DFT results

[transition-state theory on r2SCAN+rVV10] amorphous SiO2 surface bearing 4.1 OH groups per nm², reaction O-H* + CoCp2 → O-Co(C5H5)* + CpH (CoCp2 = bis(cyclopentadienyl)cobalt), at a gas pressure of 10 Pa, in a 1.45 nm² simulation cell (remark: not checked against measurements; its electronic state is in doubt; one patch of a glass that a learned potential made; other bonds change too; the slab has a lower form): −k_B d ln k_des/d(1/T) of the gaseous product at 250 °C = 1.06 eV, log10 of the prefactor of desorption of the gaseous product in s⁻¹ at 250 °C = 18.7, decadic logarithm of the rate constant for release of the gaseous product from the surface in s⁻¹ at 250 °C = 8.4
[transition-state theory on ωB97M-V//r2SCAN+rVV10] amorphous HfO2 surface bearing 6.7 OH groups per nm², reaction O-H* + RuCp2 → O-Ru(C5H5)* + CpH (RuCp2 = bis(cyclopentadienyl)ruthenium), at a gas pressure of 10 Pa, in a 1.19 nm² simulation cell (remark: not checked against measurements; one patch of a glass that a learned potential made): −k_B d ln k_des/d(1/T) of the gaseous product at 250 °C = 0.89 eV, decadic logarithm of the rate constant for release of the gaseous product from the surface in s⁻¹ at 250 °C = 9.4
[transition-state theory on ωB97M-V//r2SCAN+rVV10] amorphous Al2O3 surface bearing 7.2 OH groups per nm², reaction O-H* + AlMe2(OiPr) → O-AlMe2* + iPrOH (AlMe2(OiPr) = isopropoxodimethylaluminium) at a full inhibitor layer of (dimethylamino)trimethylsilane (bound by SiMe3(NMe2) + H* → SiC3H9* + C2H7N; 2.7 per nm²), less one molecule per cell,, at a gas pressure of 10 Pa, in a 1.11 nm² simulation cell (remark: not checked against measurements; one patch of a glass that a learned potential made; the slab has a lower form; with estimated vibrations): −k_B d ln k_des/d(1/T) of the gaseous product at 250 °C = 0.66 eV, decadic logarithm of the rate constant for release of the gaseous product from the surface in s⁻¹ at 250 °C = 11.7, log10 of the reaction probability per surface collision at 250 °C = 0.0
[transition-state theory on HSE06-D3(BJ)//r2SCAN+rVV10] Cu2O(100) with 5.6 bridging OH per nm² (a model of copper's native oxide), carrying the product of O-H* + MoCl5 → O-MoCl4* + HCl, reaction MoCl4* + H2 → MoHCl3* + HCl, at a gas pressure of 10 Pa, in a 1.43 nm² simulation cell (remark: not checked against measurements; its electronic state is in doubt): −k_B d ln k_des/d(1/T) of the gaseous product at 250 °C = 0.29 eV, decadic logarithm of the rate constant for release of the gaseous product from the surface in s⁻¹ at 250 °C = 12.0
[transition-state theory on optB88-vdW//r2SCAN+rVV10] F/NH-terminated amorphous Si3N4 (4.3 F nm⁻², 4.3 NH nm⁻²), reaction Mo(CO)6 → Mo(CO)5* + CO, at a gas pressure of 10 Pa, in a 1.16 nm² simulation cell (remark: not checked against measurements; its edge-sharing tetrahedra may be unusually reactive; one patch of a glass that a learned potential made; the slab has a lower form): −k_B d ln k_des/d(1/T) of the gaseous product at 250 °C = 0.21 eV, decadic logarithm of the rate constant for release of the gaseous product from the surface in s⁻¹ at 250 °C = 12.4
[transition-state theory on r2SCAN+rVV10] Cu (111), bare, reaction C6H13S* + H2 → HexSH + H* at a full inhibitor layer of hexanethiol (bound by HexSH → C6H13S* + ½ H2; 6.1 per nm²), at a gas pressure of 10 Pa, in a 1.48 nm² simulation cell (remark: this method missed its lab check on layers' densities and losses): −k_B d ln k_des/d(1/T) of the gaseous product at 250 °C = 1.29 eV, log10 of the prefactor of desorption of the gaseous product in s⁻¹ at 250 °C = 19.5, decadic logarithm of the rate constant for release of the gaseous product from the surface in s⁻¹ at 250 °C = 7.0
[transition-state theory on rev-vdW-DF2//r2SCAN+rVV10] amorphous Ta2O5 with 4.7 OH per nm², reaction OH* + EtOH → OEt* + H2O (EtOH = ethanol), 1.27 nm² cell, gas at 10 Pa (remark: not checked against measurements; one patch of a glass that a learned potential made; the slab has a lower form): −k_B d ln k_des/d(1/T) of the gaseous product at 250 °C = 0.41 eV, decadic logarithm of the rate constant for release of the gaseous product from the surface in s⁻¹ at 250 °C = 11.8
[transition-state theory on rev-vdW-DF2//r2SCAN+rVV10] amorphous TiO2 surface bearing 4.1 OH groups per nm², reaction BuPO3H2* → BuPO3H2 at a full inhibitor layer of butylphosphonic acid (bound by BuPO3H2 + OH* → PC4H10O3* + H2O; 3.4 per nm²), lateral cell area: 1.46 nm² (remark: r2SCAN+rVV10 missed its lab check on layers' densities and losses; one patch of a glass that a learned potential made; with estimated vibrations): −k_B d ln k_des/d(1/T) of the gaseous product at 250 °C = 1.32 eV, decadic logarithm of the rate constant for release of the gaseous product from the surface in s⁻¹ at 250 °C = 6.9
[transition-state theory on r2SCAN+rVV10] clean (100)-oriented TiN surface, reaction C5H7O2* + H2O → Hacac + OH* at a full inhibitor layer of acetylacetone (enol) (bound by Hacac → C5H7O2* + ½ H2; 3.4 per nm²), at a gas pressure of 10 Pa, in a 1.78 nm² simulation cell (remark: this method missed its lab check on layers' densities and losses): −k_B d ln k_des/d(1/T) of the gaseous product at 250 °C = 1.26 eV, log10 of the prefactor of desorption of the gaseous product in s⁻¹ at 250 °C = 19.6, decadic logarithm of the rate constant for release of the gaseous product from the surface in s⁻¹ at 250 °C = 7.4